With PBE, we obtain for a 2D slab of S2 Se2 Sn1 Ti1 (remark: doubtful) an E_vac − EF of 5.97 eV. With HSE06@PBE, we obtain for a (100)-oriented surface of orthorhombic Al1 As2 Ga1 (Pmn2₁, no. 31) (8.1 Å film) an electron affinity (EA) of 3.81 eV. With PBE, we obtain for a sheet of GeCrTe3 a calculated bandgap energy of 0.37 eV. Calculations on a (100)-oriented surface of orthorhombic lanthanum indate (Pnma, no. 62) (5.9 Å film) with PET-OMAD-S (machine-learned potential) yield a γ_surf of 0.83 J/m².